First-principles data

A Zn atom (bonded to 4 O; 3.85 Å from the defect) at interstitial H (charge -1; as H on metal; nearest metals Zn at 1.7 Å, Zn at 1.7 Å, Ga at 2.5 Å, Zn at 3.0 Å and Ga at 3.2 Å) in amorphous mixed oxide of indium, gallium and zinc in the atomic proportions 1:1:2 was studied in DFT-r2SCAN (remark: not checked against measurements; a learned potential made the glass; usually not the lowest form at this charge; without the cell's charged background, about 0.2 eV higher per unit of positive charge; with the core hole its sign may differ), where its initial-state contribution to the Zn 1s binding energy shift from the average over Zn atoms in the defect-free film equals 0.10 eV and its initial-state Zn 1s core-level shift (CLS) from the same atom's binding energy in the pristine structure equals -0.09 eV.
A Zn atom (bonded to 5 O; 3.73 Å from the defect) at an O vacancy (charge 0; the missing O was bonded to 1 In and 2 Ga; nearest metals Ga at 1.7 Å, In at 2.0 Å, Ga at 2.1 Å, Ga at 3.0 Å and Zn at 3.3 Å) in a-InGaZnO4 obtained at a quenching rate of 270 K ps⁻¹ was studied in DFT-r2SCAN (remark: not checked against measurements; a learned potential made the glass; with the core hole its sign may differ), where its initial-state contribution to the Zn 1s binding energy shift from the average over Zn atoms in the defect-free film equals -0.27 eV and its initial-state Zn 1s core-level shift (CLS) from the same atom's binding energy in the pristine structure equals -0.22 eV.
A Zn atom (bonded to 5 O; to 4 O without the defect; 3.62 Å from the defect) at an O vacancy holding one H (charge -1; as H on metal; the missing O was bonded to 3 Ga and 1 Zn; nearest metals Ga at 2.0 Å, Ga at 2.2 Å, Ga at 2.4 Å, Zn at 2.4 Å and Ga at 3.0 Å) in amorphous In-Ga-Zn oxide (In:Ga:Zn = 1:3:2) was studied in DFT-r2SCAN (remark: not checked against measurements; a learned potential made the glass; it may ionize in a larger cell; metals trap two of the electrons, and in HSE06 such forms are almost never as stable as charge +1; includes a lasting rearrangement of the glass; without the cell's charged background, about 0.2 eV higher per unit of positive charge; with the core hole its sign may differ), where its initial-state contribution to the Zn 1s binding energy shift from the average over Zn atoms in the defect-free film equals 0.31 eV and its initial-state Zn 1s core-level shift (CLS) from the same atom's binding energy in the pristine structure equals -0.07 eV.
Within DFT-r2SCAN, a Zn atom (neighbours O at 1.85, 1.90 and 1.91 Å; nearest metal Zn at 3.04 Å; 2.46 Å from the defect) at an O vacancy (charge +2; the missing O was bonded to 2 In and 2 Zn; nearest metals In at 2.2 Å, Zn at 2.5 Å, Zn at 2.5 Å, In at 2.7 Å and In at 3.2 Å) in amorphous indium zinc oxide with an atomic In:Zn ratio of 1:3 (remark: not checked against measurements; a learned potential made the glass; without the cell's charged background, about 0.2 eV higher per unit of positive charge; with the core hole its sign may differ) is found to have an initial-state contribution to the Zn 1s binding energy shift from the average over Zn atoms in the defect-free film of 0.66 eV and an initial-state Zn 1s core-level shift (CLS) from the same atom's binding energy in the pristine structure of 0.78 eV.